{"formula": "YMnCo4", "sg": "P-6m2", "xc": "r2SCAN", "largest atomic moment [μB]": 3.27, "magnetisation [T]": 1.30, "size of the spin polarisation at Fermi level [%]": 50, "lead of parallel spins over the best other order [meV per magnetic atom]": 109}
{"formula": "Mg2CuAgSb2", "sg": "I-4c2, No. 120", "xc": "r2SCAN", "shear modulus [GPa]": 29.6, "Young's modulus [GPa]": 77.6}
{"formula": "Mg8Ti2CO9", "sg": "R-3m, No. 166", "xc": "r2SCAN", "width of the clear window above the lowest plasmon [eV]": 0.17, "width of the hyperbolic range of photon energy [eV]": 1.16, "chroma C*": 6, "lightness L*": 39, "redness a*": 5, "yellowness b*": 2}
{"formula": "LiVRuSi", "sg": "P4/nmm", "xc": "HSE06", "theoretical least direct gap [eV]": 0.36}
{"formula": "FePS3 (iron phosphorus trisulfide)", "sg": "C2/m, No. 12", "xc": "r²SCAN+rVV10", "formation energy [eV per atom]": -0.41}
{"formula": "TiSe5", "sg": "Cmcm, No. 63", "xc": "r²SCAN+D4", "shear modulus [GPa]": 15, "Young's modulus [GPa]": 39}
{"formula": "Ca2CrNbO6", "sg": "P21/c, No. 14", "xc": "r²SCAN+U", "density [g/cm³]": 4.65, "energy above competing phases [meV/atom]": -26}
{"formula": "CdInGeAsSeCl2", "sg": "P-3m1", "case": "carriers: holes, per-atom: 0.05", "xc": "r2SCAN", "superconducting temperature with 0.05 holes per atom in r2SCAN [K]": 5.6, "superconducting temperature by anisotropic theory with 0.05 holes per atom in r2SCAN [K]": 5.5, "electron-phonon coupling λ with 0.05 holes per atom in r2SCAN": 0.93, "logarithmic mean energy of the phonons that couple with 0.05 holes per atom in r2SCAN [meV]": 8.0}
{"formula": "V5SbO15", "sg": "P4/n, No. 85", "xc": "r²SCAN+rVV10", "shear modulus [GPa]": 45, "Young's modulus [GPa]": 105}
{"formula": "Pb8NiSi6O21", "sg": "R-3c, No. 167", "xc": "r2SCAN", "remark": "the magnetic order is undecided", "net magnetic moment [μB per atom]": 0.00}
{"formula": "TiP-type hafnium phosphide", "xc": "r2SCAN", "net magnetic moment [μB per atom]": 0.00}
{"formula": "HfTi2Nb4Mo", "sg": "R-3m, No. 166", "xc": "PBEsol", "formation energy [eV per atom]": 0.00}
{"formula": "Al3BC", "sg": "P63/mmc", "xc": "HSE06", "volume [Å³ per atom]": 12.5}
{"formula": "AlTi3Si3O12N", "sg": "R3", "xc": "DD-RSH-CAM", "theoretical band gap [eV]": 5.83}
{"formula": "Sc5Si2S3", "sg": "Cmmm, No. 65", "case": "(010) surface plane", "xc": "r2SCAN", "surface energy [J/m²]": 0.62}
{"formula": "In2AlAsP3H3", "sg": "Cmc21", "xc": "HSEsol", "remark": "without LO-TO splitting", "highest zone-center phonon frequency [cm⁻¹]": 2396}
{"formula": "BaSrIn4I8", "sg": "I-4, No. 82", "xc": "r²SCAN+rVV10", "volume [Å³ per atom]": 39.1}
{"formula": "SrZn2N2", "sg": "P-3m1, No. 164", "xc": "HSE06", "net magnetic moment [μB per atom]": 0.00}
{"formula": "Si13As9", "sg": "P2/m", "case": "(001) surface", "xc": "r2SCAN", "remark": "perhaps lowered by a distortion", "surface energy [J/m²]": 0.35}
{"formula": "Ta2MoFe", "sg": "Fm-3m", "xc": "r2SCAN", "net magnetic moment [μB per atom]": 0.00}
{"formula": "Cu2Pa4O11", "sg": "C2/c, No. 15", "xc": "r²SCAN+U", "shear modulus [GPa]": 42.6, "Young's modulus [GPa]": 116}
{"formula": "ScZr2", "sg": "P6/mmm", "case": "spin-orbit: if heavy", "xc": "r2SCAN", "logarithmic mean energy of the phonons that couple in r2SCAN, with any correction for spin-orbit coupling [meV]": 13.9, "London penetration depth without defects in r2SCAN, with any correction for spin-orbit coupling [nm]": 68, "coherence length without defects in r2SCAN, with any correction for spin-orbit coupling [nm]": 33, "spread of the superconducting gap over the Fermi surface in r2SCAN, with any correction for spin-orbit coupling [%]": 95, "product of λ and the phonons' mean square energy in r2SCAN, with any correction for spin-orbit coupling [meV²]": 206}
{"formula": "TiWRe2", "sg": "R-3m, No. 166", "case": "(01-12) surface plane", "xc": "PBEsol", "surface energy [J/m²]": 3.66}
{"formula": "ZnBe2V2O8", "sg": "P-3, No. 147", "xc": "r2SCAN", "formation energy [eV per atom]": -2.52}